Simulation summary

| Crystal | Method | Remark | Reaction energy (each species adsorbed separately) [eV] |
|---|---|---|---|
| CH3N(ads) → CH2N(ads) + H(ads) on the Mo(110) surface | rev-vdW-DF2 | not checked against measurements | -0.17 |